Crystal	Space group	System	Method	Theoretical smallest direct gap [eV]
tetragonal AgInCl4	I-4, No. 82	-	DD-r²SCANH	5.833
trigonal CdHgZnTe3	P3m1, No. 156	-	DFT-HSE06	0.957
trigonal Cs2LiScCl6	P-3m1, No. 164	lattice fixed to that of Cs2LiAlCl6	HSEsol	5.418
trigonal ordered AlP0.5As0.5	P3m1, No. 156	-	DFT-HSE06	2.739
orthorhombic GaAlBAs3	Imm2, No. 44	-	DFT-PBEsol	0.639
trigonal SnSSe	P-3m1, No. 164	-	optB88-vdW	1.276
monoclinic BaSrMgB2S6	Cm, No. 8	(100) biaxial strain, ε = -1%	r²SCANh	2.673
orthorhombic SrCd2O3	Immm, No. 71	-	DD-r²SCANH	2.723